Computed values

Within PBEsol on HSE06 geometries, a defect pair of substitutional Al on the Si site and substitutional Al on the Si site in zircon-type ZrSiO4 (charge -1, spin 1/2, about Cs symmetry, nucleus: Zr with 8 O at 2.11 to 2.34 Å, 2.34 Å from the atom with the most spin) (remark: this charge is never the stable one; the isotropic part lacks core polarization) is found to have a Zr-91 spin-dipolar hyperfine constant A_dip (A∥ = A_iso + 2A_dip) of 0.29 MHz.

Within r2SCAN on HSE06 geometries, substitutional S on the O site in m-zirconia (charge +1, spin 1/2, on the O site with 3 Zr at a mean 2.09 Å, about C1 symmetry, nucleus: Zr with 6 O at 2.07 to 2.20 Å and 1 S at 2.47 Å, 2.47 Å from the atom with the most spin) (remark: this charge is never the stable one; the isotropic part lacks core polarization; in a test radical the isotropic part was over 25% off the all-electron value) is found to have a Zr-91 spin-dipolar hyperfine constant A_dip (A∥ = A_iso + 2A_dip) of 0.76 MHz.

Substitutional Y on the Hf site in ordered Hf0.5Zr0.5O2 (Pc, No. 7) (polar orthorhombic phase, Hf and Zr in alternate (001) planes, charge 0, spin 1/2, about C1 symmetry, nucleus: Zr with 7 O at 2.03 to 2.29 Å, 2.29 Å from the atom with the most spin) was studied in DFT-HSE06 (remark: a lower, rearranged state exists; the defect's images may have set the spin's place; the isotropic part lacks core polarization), where its Zr-91 spin-dipolar hyperfine constant A_dip (A∥ = A_iso + 2A_dip) equals -0.58 MHz.

Within DD-PBE0 on HSE06 geometries, a defect pair of substitutional Zr on the Al site and substitutional C on the Al site in alpha-alumina (R-3c, No. 167) (charge -1, spin 1/2, about C1 symmetry, nucleus: Zr with 7 O at 1.91 to 2.82 Å and 1 C at 2.24 Å, part of the defect, 2.24 Å from the atom with the most spin) (remark: this charge is never the stable one; the isotropic part lacks core polarization) is found to have a Zr-91 spin-dipolar hyperfine constant A_dip (A∥ = A_iso + 2A_dip) of -7.79 MHz.